Relaxed structures from a DFT study of N on Si's site near the interface of pseudomorphic Si0.75Ge0.25 on Si(001)

They can include metastable forms and reference structures, such as a clean host or a free molecule. Learned potentials proposed many of the starting structures, and made any amorphous part.

A periodic cell (Ge30NSi209, net moment 1 μB), relaxed in r2SCAN:
240
Lattice="12.174 0 0 0 12.174 0 0 0 32.9198" pbc="T T T"
Si 7.913 0.599 0.689
Si 11.562 1.853 0.696
Si 3.037 3.032 0.714
Si 6.679 4.286 0.693
Ge 10.343 5.474 0.717
Si 1.829 6.684 0.712
Si 5.47 7.926 0.71
Ge 9.12 9.135 0.715
Ge 0.627 10.309 0.694
Si 4.268 11.565 0.718
Ge 0.019 0.028 2.093
Si 3.665 1.218 2.087
Ge 7.315 2.445 2.089
Si 10.975 3.634 2.112
Si 2.414 4.852 2.068
Si 6.111 6.11 2.061
Si 9.756 7.311 2.123
Si 1.237 8.482 2.113
Si 4.864 9.742 2.094
Si 8.479 10.981 2.092
Ge 4.257 5.499 3.449
Si 7.919 6.713 3.445
Si 1.872 0.612 3.478
Si 5.477 1.802 3.472
Si 9.17 3.033 3.485
Si 0.613 4.275 3.469
Si 11.588 7.896 3.482
Si 3.048 9.138 3.475
Si 6.68 10.36 3.47
Ge 10.315 11.572 3.503
Si 7.31 8.524 4.799
Si 10.988 9.714 4.836
Si 2.482 10.978 4.838
Si 6.105 0.012 4.855
Si 9.736 1.25 4.903
Ge 1.227 2.438 4.885
Ge 4.884 3.632 4.891
Ge 8.546 4.884 4.864
Si 0.019 6.08 4.864
Si 3.627 7.323 4.854
Si 7.908 0.652 6.241
Si 1.837 6.686 6.237
Ge 5.498 7.893 6.217
Ge 9.152 9.087 6.212
Ge 0.635 10.371 6.234
Si 4.28 11.619 6.218
Si 11.55 1.831 6.285
Si 3.05 3.051 6.304
Si 6.724 4.261 6.279
Si 10.399 5.469 6.263
Si 3.688 1.228 7.645
Si 7.333 2.456 7.645
Si 2.446 4.883 7.641
Si 6.104 6.067 7.64
Si 9.748 7.257 7.628
Si 1.229 8.504 7.596
Ge 4.907 9.792 7.62
Ge 8.564 10.983 7.625
Si 0.021 0.033 7.656
Si 10.977 3.658 7.657
Si 1.857 0.635 9.005
Si 5.517 1.855 9.009
Si 9.153 3.052 9.035
Si 0.63 4.273 9.023
Si 4.283 5.459 8.998
Si 7.936 6.659 8.99
Ge 11.578 7.924 9.018
Ge 3.027 9.149 9.014
Si 6.744 10.36 9.019
Si 10.399 11.583 9.04
Ge 6.177 0.026 10.412
Si 9.759 1.219 10.391
Si 1.275 2.457 10.378
Si 4.9 3.663 10.386
Si 8.526 4.879 10.398
Si 0.048 6.089 10.406
Ge 3.68 7.277 10.428
Ge 7.36 8.512 10.394
Si 10.982 9.771 10.429
Si 2.406 10.992 10.389
Si 8.017 0.613 11.849
Ge 11.612 1.799 11.77
Si 3.077 3.077 11.754
Si 6.714 4.27 11.77
Ge 10.36 5.56 11.798
Si 1.825 6.685 11.817
Si 5.538 7.875 11.791
Si 9.178 9.172 11.813
Si 0.635 10.352 11.79
Ge 4.259 11.588 11.763
Si 3.658 1.264 13.128
Si 7.349 2.461 13.137
Ge 10.975 3.669 13.189
Si 2.466 4.869 13.162
Si 6.12 6.075 13.175
Si 9.76 7.406 13.233
Si 1.262 8.539 13.155
Ge 4.941 9.723 13.166
Si 8.632 10.953 13.244
Si 0.04 12.138 13.194
Si 1.876 0.605 14.49
Ge 5.498 1.847 14.529
Si 9.112 3.079 14.546
Si 0.662 4.252 14.534
Si 4.274 5.498 14.541
Si 7.933 6.714 14.549
Si 3.076 9.118 14.525
Si 6.771 10.364 14.562
Ge 11.625 8.046 14.654
Si 10.48 11.513 14.664
Si 2.574 10.995 15.787
Ge 9.729 1.224 15.912
Ge 1.235 2.401 15.919
Si 4.87 3.692 15.923
Si 8.519 4.884 15.918
Ge 0.022 6.061 15.931
Si 3.654 7.323 15.912
Si 7.336 8.532 15.917
Si 6.112 12.167 15.912
Si 11.145 9.828 16.27
Si 7.896 0.584 17.307
Si 11.602 1.658 17.306
Si 3.05 3.111 17.295
Si 6.693 4.275 17.28
Si 10.344 5.403 17.302
Si 1.794 6.863 17.296
Si 5.483 7.939 17.268
Si 9.15 9.107 17.316
Si 4.273 11.593 17.254
N 0.155 10.203 17.627
Si 0.97 8.801 18.505
Si 12.138 11.806 18.514
Si 3.624 1.234 18.621
Si 7.28 2.428 18.637
Si 10.966 3.541 18.644
Si 2.39 4.965 18.637
Si 6.059 6.099 18.635
Si 4.821 9.757 18.623
Si 9.71 7.247 18.659
Si 8.473 10.919 18.667
Si 1.764 0.496 19.886
Si 2.91 9.198 19.892
Si 5.447 1.823 19.996
Si 9.11 3.016 20
Si 0.588 4.25 19.983
Si 4.228 5.495 19.993
Si 7.874 6.68 20.01
Si 11.525 7.916 19.988
Si 6.636 10.336 20.01
Si 10.317 11.517 19.997
Si 9.723 1.19 21.349
Si 1.173 2.365 21.274
Si 4.834 3.653 21.346
Si 12.15 6.08 21.339
Si 3.56 7.346 21.283
Si 6.056 -0.001 21.363
Si 8.493 4.85 21.355
Si 7.261 8.513 21.363
Si 10.902 9.71 21.38
Si 2.413 10.959 21.358
Si 7.892 0.591 22.713
Si 11.546 1.812 22.697
Si 2.997 3 22.668
Si 6.662 4.248 22.712
Si 10.32 5.477 22.705
Si 1.793 6.692 22.699
Si 5.403 7.922 22.679
Si 9.081 9.116 22.738
Si 0.576 10.337 22.71
Si 4.234 11.563 22.722
Si 2.401 4.843 24.037
Si 6.036 6.089 24.047
Si 3.623 1.214 24.073
Si 7.282 2.423 24.071
Si 10.938 3.645 24.059
Si 9.706 7.29 24.083
Si 1.188 8.513 24.072
Si 4.839 9.733 24.075
Si 8.491 10.95 24.09
Si 12.15 12.166 24.073
Si 1.801 0.604 25.437
Si 5.455 1.817 25.433
Si 9.111 3.036 25.427
Si 0.586 4.256 25.425
Si 4.226 5.457 25.413
Si 7.869 6.687 25.425
Si 11.537 7.906 25.438
Si 3.015 9.123 25.435
Si 6.664 10.338 25.443
Si 10.326 11.562 25.441
Si 9.721 1.217 26.802
Si 1.198 2.435 26.796
Si 4.85 3.645 26.791
Si 8.493 4.861 26.789
Si 12.154 6.08 26.796
Si 3.628 7.288 26.783
Si 7.283 8.512 26.798
Si 10.938 9.735 26.801
Si 2.415 10.952 26.798
Si 6.061 12.167 26.801
Si 7.891 0.604 28.159
Si 11.55 1.828 28.163
Si 3.029 3.04 28.158
Si 6.674 4.25 28.159
Si 10.323 5.47 28.153
Si 1.809 6.691 28.157
Si 5.456 7.897 28.15
Si 9.111 9.126 28.161
Si 0.593 10.345 28.162
Si 4.239 11.56 28.165
Si 12.167 0 29.523
Si 3.639 1.218 29.528
Si 7.286 2.428 29.527
Si 10.942 3.653 29.529
Si 2.426 4.869 29.522
Si 6.068 6.078 29.521
Si 9.723 7.297 29.518
Si 1.21 8.52 29.523
Si 4.858 9.727 29.514
Si 8.508 10.956 29.524
Si 1.817 0.608 30.892
Si 5.464 1.824 30.898
Si 9.114 3.037 30.888
Si 0.605 4.263 30.887
Si 4.247 5.476 30.895
Si 7.894 6.693 30.879
Si 11.555 7.904 30.874
Si 3.044 9.122 30.887
Si 6.68 10.344 30.883
Si 10.341 11.571 30.882
Si 8.492 4.865 32.239
Si 0.016 6.096 32.246
Si 7.273 8.514 32.241
Si 10.95 9.735 32.22
Si 2.469 10.96 32.241
Si 9.739 1.218 32.259
Si 1.215 2.438 32.255
Si 4.854 3.652 32.264
Si 3.648 7.303 32.267
Si 6.082 12.168 32.257

A periodic cell (Ge30NSi209, net moment 1 μB), relaxed in r2SCAN:
240
Lattice="12.174 0 0 0 12.174 0 0 0 32.9198" pbc="T T T"
Si 7.914 0.598 0.691
Si 11.563 1.854 0.696
Si 3.038 3.033 0.714
Si 6.681 4.287 0.693
Ge 10.344 5.474 0.718
Si 1.83 6.684 0.712
Si 5.471 7.926 0.709
Ge 9.122 9.134 0.716
Ge 0.629 10.309 0.694
Si 4.269 11.566 0.718
Ge 0.013 0.026 2.095
Si 3.66 1.216 2.088
Ge 7.31 2.443 2.09
Si 10.969 3.632 2.114
Si 2.407 4.851 2.07
Si 6.106 6.108 2.062
Si 9.751 7.309 2.126
Si 1.231 8.48 2.115
Si 4.859 9.739 2.094
Si 8.473 10.978 2.095
Si 7.911 6.71 3.449
Si 1.864 0.611 3.478
Si 5.47 1.799 3.473
Si 9.162 3.03 3.489
Si 0.603 4.275 3.473
Ge 4.25 5.497 3.451
Si 11.581 7.895 3.486
Si 3.041 9.136 3.477
Si 6.672 10.353 3.474
Ge 10.307 11.569 3.507
Si 7.294 8.515 4.808
Si 10.973 9.71 4.843
Si 2.468 10.975 4.839
Si 6.091 0.006 4.856
Si 9.721 1.244 4.908
Ge 1.214 2.435 4.886
Ge 4.871 3.628 4.893
Ge 8.532 4.879 4.87
Si 0.002 6.078 4.873
Si 3.613 7.319 4.856
Si 7.89 0.645 6.247
Si 1.823 6.682 6.242
Ge 5.479 7.882 6.228
Ge 9.134 9.082 6.22
Ge 0.62 10.368 6.237
Si 4.264 11.614 6.219
Si 11.536 1.828 6.287
Si 3.035 3.048 6.306
Si 6.708 4.254 6.285
Si 10.379 5.468 6.274
Si 3.665 1.222 7.646
Si 2.429 4.878 7.646
Si 9.715 7.254 7.645
Si 1.208 8.5 7.601
Ge 4.884 9.786 7.622
Ge 8.538 10.976 7.636
Si 0.001 0.028 7.66
Si 7.308 2.445 7.651
Si 10.959 3.652 7.661
Si 6.078 6.05 7.656
Si 1.836 0.627 9.01
Si 5.486 1.847 9.017
Si 9.13 3.043 9.031
Si 0.614 4.267 9.025
Si 4.258 5.435 9.022
Si 7.896 6.659 9.012
Ge 11.554 7.92 9.022
Ge 3.005 9.143 9.019
Si 6.711 10.356 9.031
Si 10.377 11.578 9.043
Ge 6.132 0.019 10.423
Si 9.732 1.214 10.392
Si 1.255 2.45 10.381
Si 4.86 3.63 10.422
Si 8.495 4.863 10.396
Si 0.025 6.081 10.406
Ge 3.659 7.269 10.43
Ge 7.301 8.514 10.425
Si 10.954 9.766 10.434
Si 2.379 10.984 10.397
Si 7.977 0.616 11.838
Ge 11.59 1.801 11.764
Si 3.035 3.024 11.806
Si 6.688 4.259 11.778
Ge 10.332 5.541 11.784
Si 1.81 6.672 11.811
Si 5.472 7.889 11.844
Si 9.141 9.169 11.812
Si 0.608 10.344 11.796
Ge 4.219 11.575 11.793
Si 7.314 2.45 13.148
Si 1.245 8.522 13.148
Si 3.583 1.195 13.214
Ge 10.952 3.664 13.19
Si 2.451 4.861 13.163
Si 6.102 6.07 13.18
Si 9.727 7.384 13.207
Si 8.567 10.956 13.225
Si 0.004 12.141 13.185
Ge 4.839 9.732 13.252
Ge 5.462 1.825 14.543
Si 9.088 3.071 14.547
Si 0.647 4.259 14.527
Si 4.266 5.484 14.538
Si 7.92 6.712 14.547
Si 1.783 0.508 14.607
Ge 11.598 8.013 14.6
Si 2.952 9.139 14.64
Si 6.729 10.36 14.574
Si 10.418 11.526 14.609
Ge 9.691 1.211 15.913
Ge 1.212 2.417 15.917
Si 4.864 3.684 15.928
Si 8.52 4.888 15.915
Ge 0.035 6.074 15.929
Si 3.679 7.309 15.912
Si 7.385 8.549 15.917
Si 6.011 12.132 15.934
Si 11.208 9.859 16.119
Si 2.169 10.86 16.097
Si 7.84 0.571 17.302
Si 11.571 1.719 17.3
Si 3.05 3.087 17.296
Si 6.696 4.275 17.277
Si 10.35 5.431 17.291
Si 1.845 6.808 17.296
Si 5.52 7.944 17.265
Si 9.244 9.152 17.287
N 0.6 10.36 17.273
Si 4.138 11.536 17.279
Si 1.142 8.775 18.456
Si 0.075 11.92 18.453
Si 3.647 1.231 18.634
Si 7.294 2.433 18.634
Si 10.969 3.586 18.642
Si 2.421 4.934 18.643
Si 6.088 6.105 18.632
Si 9.752 7.286 18.636
Si 4.862 9.752 18.634
Si 8.517 10.932 18.647
Si 1.797 0.544 19.912
Si 11.598 7.973 19.915
Si 2.982 9.175 19.922
Si 10.405 11.518 19.92
Si 5.474 1.827 19.997
Si 9.13 3.025 19.991
Si 0.607 4.263 19.983
Si 4.259 5.495 19.992
Si 7.916 6.698 19.993
Si 6.688 10.342 20
Si 9.78 1.184 21.305
Si 1.2 2.396 21.296
Si 4.864 3.658 21.347
Si 8.523 4.864 21.343
Si 0.015 6.124 21.301
Si 3.608 7.335 21.306
Si 10.95 9.729 21.343
Si 2.441 10.965 21.344
Si 6.093 0.001 21.353
Si 7.295 8.518 21.357
Si 7.942 0.593 22.685
Si 11.569 1.821 22.694
Si 3.028 3.019 22.677
Si 6.696 4.259 22.705
Si 10.358 5.502 22.678
Si 1.819 6.7 22.697
Si 5.447 7.922 22.687
Si 9.126 9.128 22.711
Si 0.608 10.348 22.699
Si 4.264 11.567 22.71
Si 10.963 3.663 24.042
Si 2.424 4.856 24.043
Si 0.001 -0.001 24.066
Si 3.652 1.218 24.066
Si 7.32 2.425 24.05
Si 6.07 6.091 24.052
Si 9.737 7.303 24.067
Si 1.212 8.523 24.067
Si 4.865 9.739 24.069
Si 8.525 10.954 24.073
Si 1.826 0.609 25.43
Si 5.488 1.822 25.417
Si 9.138 3.049 25.415
Si 0.607 4.261 25.421
Si 4.251 5.467 25.414
Si 7.902 6.695 25.42
Si 11.561 7.914 25.431
Si 3.039 9.13 25.43
Si 6.694 10.346 25.43
Si 10.351 11.567 25.433
Si 9.742 1.225 26.791
Si 1.217 2.438 26.791
Si 4.872 3.647 26.782
Si 8.515 4.867 26.784
Si 12.172 6.086 26.791
Si 3.647 7.296 26.782
Si 7.305 8.519 26.791
Si 10.956 9.74 26.797
Si 2.434 10.957 26.794
Si 6.085 12.173 26.791
Si 5.475 7.905 28.146
Si 7.911 0.611 28.152
Si 11.567 1.831 28.159
Si 3.048 3.043 28.151
Si 6.692 4.256 28.153
Si 10.341 5.474 28.151
Si 1.826 6.695 28.154
Si 9.129 9.131 28.158
Si 0.61 10.349 28.158
Si 4.259 11.566 28.158
Si 0.004 0.002 29.52
Si 3.652 1.22 29.523
Si 7.298 2.432 29.522
Si 10.954 3.655 29.527
Si 2.438 4.87 29.517
Si 6.079 6.082 29.516
Si 9.734 7.3 29.516
Si 1.221 8.523 29.52
Si 4.872 9.732 29.511
Si 8.521 10.961 29.52
Si 1.828 0.61 30.889
Si 5.474 1.827 30.895
Si 9.124 3.039 30.887
Si 0.616 4.264 30.885
Si 4.257 5.479 30.892
Si 7.903 6.695 30.877
Si 11.563 7.907 30.873
Si 3.054 9.125 30.884
Si 6.691 10.349 30.88
Si 10.351 11.573 30.881
Si 8.496 4.866 32.237
Si 0.02 6.096 32.245
Si 7.277 8.515 32.24
Si 10.953 9.735 32.22
Si 2.473 10.96 32.239
Si 9.742 1.218 32.259
Si 1.219 2.438 32.254
Si 4.857 3.653 32.263
Si 3.651 7.304 32.265
Si 6.086 12.17 32.256

A periodic cell (Ge30NSi209, charge +1), relaxed in r2SCAN:
240
Lattice="12.174 0 0 0 12.174 0 0 0 32.9198" pbc="T T T"
Si 7.913 0.598 0.691
Si 11.562 1.854 0.696
Si 3.037 3.033 0.714
Si 6.68 4.287 0.693
Ge 10.344 5.474 0.718
Si 1.83 6.685 0.712
Si 5.471 7.927 0.709
Ge 9.121 9.134 0.716
Ge 0.628 10.309 0.694
Si 4.269 11.566 0.718
Ge 0.013 0.026 2.094
Si 3.659 1.217 2.087
Ge 7.309 2.443 2.089
Si 10.968 3.632 2.114
Si 2.407 4.851 2.07
Si 6.106 6.109 2.062
Si 9.75 7.308 2.125
Si 1.23 8.481 2.115
Si 4.858 9.74 2.094
Si 8.472 10.977 2.095
Ge 4.25 5.497 3.449
Si 7.91 6.709 3.448
Si 1.864 0.611 3.477
Si 5.47 1.799 3.472
Si 9.161 3.03 3.487
Si 0.603 4.275 3.473
Si 11.58 7.894 3.485
Si 3.041 9.136 3.475
Si 6.671 10.353 3.474
Ge 10.306 11.569 3.506
Si 7.293 8.514 4.807
Si 10.972 9.71 4.84
Si 2.468 10.975 4.837
Si 6.091 0.006 4.855
Si 9.721 1.244 4.906
Ge 1.214 2.435 4.884
Ge 4.871 3.628 4.891
Ge 8.531 4.878 4.869
Si 0.001 6.078 4.872
Si 3.612 7.319 4.854
Si 7.89 0.645 6.245
Si 1.822 6.682 6.239
Ge 5.478 7.879 6.227
Ge 9.133 9.082 6.218
Ge 0.62 10.368 6.234
Si 4.264 11.614 6.217
Si 11.536 1.827 6.284
Si 3.036 3.047 6.304
Si 6.707 4.253 6.283
Si 10.377 5.468 6.272
Si 3.666 1.221 7.644
Si 7.308 2.445 7.65
Si 2.429 4.877 7.643
Si 9.712 7.254 7.643
Si 1.207 8.499 7.596
Ge 4.884 9.785 7.619
Ge 8.538 10.976 7.633
Si 0.001 0.028 7.655
Si 10.958 3.651 7.657
Si 6.076 6.048 7.655
Si 1.836 0.627 9.005
Si 5.488 1.846 9.017
Si 9.13 3.045 9.029
Si 0.614 4.266 9.02
Si 4.257 5.432 9.021
Si 7.893 6.66 9.012
Ge 11.553 7.919 9.018
Ge 3.005 9.142 9.014
Si 6.711 10.355 9.027
Si 10.377 11.578 9.038
Ge 6.136 0.017 10.422
Si 9.732 1.213 10.387
Si 1.256 2.45 10.376
Si 4.86 3.626 10.422
Si 8.494 4.864 10.395
Si 0.025 6.08 10.4
Ge 3.659 7.269 10.425
Ge 7.297 8.515 10.425
Si 10.953 9.765 10.427
Si 2.379 10.983 10.39
Si 7.982 0.615 11.839
Ge 11.589 1.804 11.755
Si 3.032 3.019 11.807
Si 6.688 4.258 11.775
Ge 10.335 5.543 11.782
Si 1.812 6.667 11.803
Si 5.467 7.888 11.845
Si 9.142 9.168 11.807
Si 0.608 10.342 11.787
Ge 4.218 11.575 11.785
Si 7.314 2.449 13.144
Si 1.246 8.52 13.135
Si 3.587 1.187 13.214
Ge 10.95 3.662 13.184
Si 2.453 4.859 13.159
Si 6.103 6.07 13.177
Si 9.723 7.387 13.205
Ge 4.839 9.739 13.249
Si 8.569 10.95 13.224
Si 0.004 12.141 13.172
Ge 5.463 1.825 14.541
Si 9.086 3.073 14.542
Si 0.646 4.257 14.516
Si 4.27 5.479 14.532
Si 7.921 6.71 14.545
Si 1.769 0.516 14.604
Ge 11.61 8.002 14.594
Si 2.948 9.121 14.636
Si 6.73 10.36 14.574
Si 10.426 11.54 14.607
Ge 9.678 1.213 15.911
Ge 1.215 2.425 15.916
Si 4.866 3.684 15.926
Si 8.519 4.886 15.914
Ge 0.033 6.064 15.926
Si 3.693 7.305 15.908
Si 7.389 8.548 15.91
Si 6.009 12.132 15.927
Si 11.208 9.85 16.119
Si 2.172 10.858 16.101
Si 7.832 0.569 17.305
Si 11.568 1.718 17.281
Si 3.05 3.099 17.294
Si 6.697 4.274 17.277
Si 10.352 5.418 17.289
Si 1.848 6.809 17.274
Si 5.53 7.944 17.266
Si 9.241 9.143 17.305
N 0.605 10.356 17.279
Si 4.144 11.543 17.297
Si 1.139 8.783 18.45
Si 0.08 11.917 18.456
Si 3.652 1.247 18.637
Si 7.293 2.434 18.635
Si 2.421 4.944 18.649
Si 6.091 6.103 18.633
Si 9.748 7.269 18.639
Si 4.872 9.752 18.635
Si 8.51 10.932 18.648
Si 10.971 3.576 18.65
Si 1.815 0.541 19.918
Si 11.581 7.981 19.918
Si 2.99 9.194 19.924
Si 10.398 11.501 19.924
Si 5.478 1.832 20.003
Si 9.128 3.024 19.994
Si 0.608 4.263 19.983
Si 4.262 5.497 19.994
Si 7.912 6.694 19.999
Si 6.689 10.342 20.01
Si 9.786 1.187 21.304
Si 1.196 2.398 21.297
Si 8.523 4.863 21.348
Si 0.022 6.126 21.3
Si 3.601 7.333 21.304
Si 6.094 0.003 21.358
Si 4.865 3.661 21.351
Si 7.296 8.516 21.361
Si 10.95 9.729 21.358
Si 2.443 10.968 21.358
Si 7.947 0.59 22.685
Si 11.57 1.822 22.698
Si 3.029 3.016 22.677
Si 6.696 4.26 22.71
Si 10.358 5.508 22.676
Si 1.819 6.702 22.701
Si 5.442 7.927 22.686
Si 9.122 9.127 22.72
Si 0.608 10.349 22.708
Si 4.269 11.57 22.719
Si 10.966 3.669 24.042
Si 2.423 4.854 24.044
Si 0.002 0.002 24.072
Si 3.652 1.22 24.072
Si 7.324 2.425 24.051
Si 6.066 6.093 24.052
Si 9.737 7.302 24.073
Si 1.213 8.523 24.073
Si 4.866 9.74 24.075
Si 8.526 10.956 24.078
Si 1.827 0.611 25.435
Si 5.491 1.821 25.419
Si 9.139 3.053 25.415
Si 0.607 4.263 25.424
Si 4.25 5.466 25.415
Si 7.899 6.697 25.421
Si 11.561 7.914 25.436
Si 3.039 9.13 25.434
Si 6.694 10.347 25.435
Si 10.351 11.569 25.438
Si 6.085 0 26.795
Si 9.743 1.228 26.793
Si 1.217 2.439 26.794
Si 4.874 3.647 26.783
Si 8.513 4.869 26.785
Si 12.171 6.086 26.795
Si 3.646 7.295 26.785
Si 7.305 8.52 26.794
Si 10.957 9.741 26.801
Si 2.434 10.958 26.798
Si 5.475 7.905 28.148
Si 7.912 0.613 28.154
Si 11.567 1.832 28.162
Si 3.049 3.044 28.153
Si 6.692 4.257 28.155
Si 10.34 5.475 28.153
Si 1.825 6.695 28.157
Si 9.129 9.132 28.161
Si 0.61 10.349 28.162
Si 4.259 11.567 28.161
Si 0.004 0.003 29.523
Si 3.651 1.221 29.525
Si 7.298 2.433 29.524
Si 10.953 3.656 29.529
Si 2.438 4.871 29.518
Si 6.079 6.082 29.518
Si 9.733 7.3 29.518
Si 1.221 8.523 29.523
Si 4.871 9.732 29.512
Si 8.521 10.963 29.522
Si 1.827 0.611 30.89
Si 5.473 1.827 30.897
Si 9.123 3.04 30.888
Si 0.615 4.265 30.885
Si 4.257 5.48 30.893
Si 7.902 6.696 30.879
Si 11.563 7.907 30.875
Si 3.054 9.125 30.885
Si 6.691 10.349 30.881
Si 10.35 11.573 30.883
Si 8.495 4.866 32.238
Si 0.019 6.096 32.246
Si 7.276 8.516 32.24
Si 10.953 9.735 32.221
Si 2.472 10.96 32.24
Si 9.741 1.218 32.26
Si 1.218 2.438 32.255
Si 4.856 3.654 32.263
Si 3.651 7.304 32.266
Si 6.085 12.17 32.257
